Computed values

formula; space group; system; theory; remark; result
GeSi5N8; Pm, monoclinic; Si-site Ga (GaSi) (site 4 of 5), with 10% gallium; r²SCAN; doubtful: the moment doesn't fit the electron count, so bands are partly filled on this k-mesh; "net spin moment of the cell 0.732 μB; largest spin moment on one atom 0.191 μB"
tin fluoride (SnF4); I4/mmm, tetragonal; F-site O (OF) (1-fold site), doped with 25% oxygen and biaxially strained by +0.8% in the (001) plane; DFT-LDA; -; net spin moment of the cell 1 μB
InAlSb2; R3m; neutral Sb vacancy (next to 1 Al and 3 In), 28-atom cell; HSEsol; doubtful; net spin moment of the cell 1 μB
Ge2SiN4; Cc, monoclinic; neutral Ge monovacancy (VGe) (site 2 of 2), 28-atom supercell; PW91; -; "net spin moment of the cell 4 μB; largest spin moment on one atom 0.638 μB"
brownmillerite Sr2In2O5; Ima2; P substituting for O (site 3 of 3), 10% P; GGA-PBEsol; -; "net spin moment of the cell 0.999 μB; largest spin moment on one atom 0.364 μB"
TiSi2O6; C222, orthorhombic; neutral Ti monovacancy (VTi), 36-atom supercell; GGA-PBE; -; "net spin moment of the cell 4 μB; largest spin moment on one atom 0.514 μB"
willemite-II Si3N4; -; N-site O (ON), with 6.25% oxygen; PBE+D3(BJ); doubtful; "net spin moment of the cell 0.163 μB; largest spin moment on one atom 0.053 μB"
gallium aluminum nitride (Ga3AlN4); P-43m, cubic; Al-site Pb (PbAl), substituted fraction x = 1/4; r2SCAN+D3(BJ); -; "net spin moment of the cell 0.969 μB; largest spin moment on one atom 0.110 μB"
ZrS2; -; neutral Zr vacancy in a sheet, under -0.75% of biaxial strain in its plane, 36-atom cell; r²SCAN; doubtful: the moment doesn't fit the electron count, so bands are partly filled on this k-mesh; "net spin moment of the cell 3 μB; largest spin moment on one atom 0.318 μB"
scandium gallium nitride (Sc3GaN4); R-3m, rhombohedral; Ga-site Hg (HgGa), substituted fraction x = 1/4; r²SCAN; -; "net spin moment of the cell 0.946 μB; largest spin moment on one atom 0.102 μB"
tungsten molybdenum sulfide (WMoS4); P-3m1, trigonal; neutral interstitial Mo (Mo_i), 48-atom supercell; HSE; doubtful; "net spin moment of the cell 0.500 μB; largest spin moment on one atom 0.102 μB"
WSSe; P-6m2, hexagonal; neutral W monovacancy (VW) (next to 6 Se), 24-atom supercell; GGA-PBEsol; -; "net spin moment of the cell 0.000 μB; largest spin moment on one atom 0.000 μB"
Cs2SiF6; Fm-3m, cubic; neutral interstitial Cu (Cu_i), 36-atom supercell; rSCAN; -; "net spin moment of the cell 1 μB; largest spin moment on one atom 0.336 μB"
barium titanium tin oxide (Ba3Ti2SnO9); Cmm2, orthorhombic; O-site N (NO) (next to 2 Sn), with 11.1% nitrogen; GGA-PBEsol; -; "net spin moment of the cell 1 μB; largest spin moment on one atom 0.508 μB"
titanium chromium nitride (TiCrN2); P4/mmm, tetragonal; Cr-site Ni (NiCr), substituted fraction x = 1/8; r²SCAN; doubtful: two programs disagree under PBEsol; net spin moment of the cell 19.61 μB
rubidium gold oxide (RbAuO); I4/mmm, tetragonal; O-site F (FO), with 8.33% fluorine; revPBE+D3; -; "net spin moment of the cell 1 μB; largest spin moment on one atom 0.223 μB"
indium gallium selenide (InGaSe2); R3m, rhombohedral; Ga-site Co (CoGa), substituted fraction x = 1/7; HSE; -; "net spin moment of the cell 2 μB; largest spin moment on one atom 2.315 μB"
gallium aluminum nitride (GaAl2N3); P3m1, trigonal; Al-site Sn (SnAl) (site 2 of 2), substituted fraction x = 1/8; HSE; doubtful; "net spin moment of the cell 0.250 μB; largest spin moment on one atom 0.034 μB"
β-NaBH4; P4_2/nmc, tetragonal; neutral H monovacancy (VH), 24-atom supercell; DFT-LDA; -; "net spin moment of the cell 1 μB; largest spin moment on one atom 0.519 μB"
gallium aluminum oxide (GaAl3O6); R3, rhombohedral; neutral Al monovacancy (VAl) (site 3 of 3), 40-atom supercell; PBE+D3(BJ); -; "net spin moment of the cell 3 μB; largest spin moment on one atom 0.248 μB"
Sc2InAl2N5; R-3m; Mg substituting for Sc, 25% Mg; revTPSS; doubtful; "net spin moment of the cell 0.005 μB; largest spin moment on one atom 0.085 μB"
lithium aluminum tantalum oxide (Li4AlTaO6); Amm2, orthorhombic; neutral Li monovacancy (VLi) (5-fold site), 36-atom supercell; GGA-PBEsol; -; "net spin moment of the cell 0.999 μB; largest spin moment on one atom 0.189 μB"
calcium telluride (CaTe2); Pa-3, cubic; Te-site P (PTe), substituted fraction x = 1/16; mBJ; -; "net spin moment of the cell 1 μB; largest spin moment on one atom 0.300 μB"
GeSiO4; C222_1, orthorhombic; O-site N (NO) (site 1 of 2), with 6.25% nitrogen; mBJ; -; "net spin moment of the cell 1 μB; largest spin moment on one atom 0.613 μB"